isolated Ag adatom on W(100); r2SCAN+rVV10 (remark: the slab's magnetism may be an artefact); closest W separation at the diffusion saddle point (lowest-barrier hop) 2.72 angstrom; perpendicular height at the transition state for the most favourable hop, referenced to the clean surface's highest atom 2.37 angstrom; Bader charge in the transition state (TS) of the easiest hop -0.29 e; absolute Hirshfeld spin moment of the adatom at the saddle point of the easiest hop 0.00 μB